LAK on r²SCAN geometries predicts that a Ga atom (bonded to 4 O; 3.55 Å from the defect) at an O vacancy (charge 0; the missing O was bonded to 1 In and 2 Ga; nearest metals Ga at 1.3 Å, In at 1.9 Å, Ga at 2.0 Å, Zn at 3.3 Å and Ga at 3.4 Å) in a-InGaZnO (In:Ga:Zn = 1:4:1) (remark: such values missed their lab check; a learned potential made the glass) has a ⁷¹Ga quadrupole coupling constant (C_Q) of -16.9 MHz.

r²SCAN with semicore states predicts that a Ga atom (bonded to 5 O at 1.88 to 2.27 Å) in amorphous In-Ga oxide (In:Ga = 1:1) (defect-free, quenched sample 7) (remark: such values missed their lab check; a learned potential made the glass) has a ⁷¹Ga quadrupole coupling constant (C_Q) of -18.6 MHz.